Cu4Au3Zn (space group #71); r²SCAN; shear modulus 41.5 GPa; Young's modulus 114 GPa; Poisson ratio 0.38; density 13.4 g/cm³; hydrostatic bulk modulus 152 GPa; universal anisotropy index 0.99
Pd4Zn3In2 (space group #12); r²SCAN; unscreened plasma energy of free electrons 7.00 eV; least unscreened plasma energy over polarisations 5.74 eV; lowest plasmon 12.00 eV; plasmonic quality −ε1/ε2 at 633 nm 1.1; sunlight absorbed by an opaque piece 31 %; daylight through a 10 nm film 43 %
BSeCl (space group #12); r2SCAN+rVV10; mean electron mass 0.68 m_e
Nb2CSb2 (space group R-3m); r2SCAN+rVV10; unscreened plasma energy of free electrons 4.88 eV; least unscreened plasma energy over polarisations 1.28 eV; lowest plasmon 17.81 eV; sunlight absorbed by an opaque piece 42 %; daylight through a 10 nm film 20 %; width of hyperbolic range 0.25 eV
C5H15B10IO2 (space group P-1); r2SCAN+rVV10; mean electron mass 7.80 m_e
LaAcNpN4 (space group #107); r²SCAN; distance to the next valence band of its spin 0.00 eV
CaPt2Al3 (space group #12); r²SCAN; interband ε2 (0.5 eV) 121; interband ε2 (0.75 eV) 67; interband ε2 (1 eV) 47; interband ε2 (1.25 eV) 32; interband ε2 (1.5 eV) 21; interband ε2 (2 eV) 11
Y4GeN3 (space group #194); HSE06; calculated band gap 0.0 eV